Calculated properties

| formula | space group | measured | theory | G-modulus [GPa] | modulus of elasticity in tension [GPa] | Poisson's ratio ν | density [g cm⁻³] | bulk modulus under hydrostatic loading [GPa] | universal anisotropic index |
|---|---|---|---|---|---|---|---|---|---|
| CaHf₂TeO₈ | Cmmm | - | r²SCAN | 91.0 | 235 | 0.29 | 7.15 | 187 | 1.5 |
| BaSrCa₂Se₄ | P2/m | - | r2SCAN+rVV10 | 30.4 | 75.4 | 0.24 | 4.38 | 48.1 | 0.61 |
| V2IrB2 | Pnnm | - | r²SCAN | 153 | 393 | 0.28 | 10.4 | 291 | 2.1 |
| Hf₂NbGa₂ | P4/mbm | - | r²SCAN | 90.4 | 222 | 0.23 | 10.7 | 135 | 0.36 |
| NbWMn₄ | P-3m1 | - | r²SCAN | 108 | 249 | 0.16 | 9.82 | 121 | 0.06 |
| BaCaNiF₆ | P-31c | - | r2SCAN+U | 20.2 | 54.6 | 0.35 | 3.84 | 59.5 | 1.5 |
| LaRuSn | C2/m | - | r²SCAN | 36.6 | 94.5 | 0.29 | 8.22 | 74.4 | 1.3 |
| CaSe2 | I4/mcm | - | r²SCAN | 30.6 | 76.5 | 0.25 | 4.46 | 49.9 | 1.8 |
| Ba₃GeN | C2/m | - | r2SCAN+rVV10 | 8.1 | 22.1 | 0.36 | 5.03 | 23.8 | 6.9 |
| CuGaGeS₄ | I-4 | CuGaGeS4 (tetragonal): density = 3.83 g/cm³ (directly measured) | r²SCAN | 33.6 | 83.0 | 0.24 | 3.93 | 52.4 | 0.74 |
| YRh4In | F-43m | - | r²SCAN | 60.7 | 163 | 0.34 | 10 | 175 | 0.35 |
| SrRh₂(P₂O₇)₂ | P-1 | - | r²SCAN | 48.1 | 122 | 0.27 | 4.23 | 83.3 | 1.7 |
| Ag₃Te₂ | P-42₁m | - | r2SCAN+rVV10 | 9.6 | 27.0 | 0.41 | 7.55 | 44.5 | 1.1 |
| BiInO₃ | R3c | - | r²SCAN | 31.5 | 84.5 | 0.34 | 8.52 | 83.3 | 2.3 |
| Pt2SeS3 | C2/m | - | r2SCAN+rVV10 | 24.4 | 61.8 | 0.27 | 7.56 | 29.1 | 7.1 |
| CeNiSi | I4₁md | - | r²SCAN | 30.4 | 82.5 | 0.36 | 6.65 | 94.5 | 0.23 |